{"compound": "Cl substituting for Ru at the Σ3 (111)[1-10] symmetric tilt grain boundary in CsCl-type RuAl", "system": "3.24 solute atoms per nm²", "method": "DFT (r2SCAN)", "remark": "the solute changed the boundary's structure", "minimum Cl-Ru distance [angstrom]": 2.33, "minimum Cl-Al distance [angstrom]": 2.39, "net atomic charge of the Cl solute from Bader analysis [e]": -0.97, "segregation-induced normal expansion of the grain boundary, relative to the undecorated boundary [angstrom]": 0.32}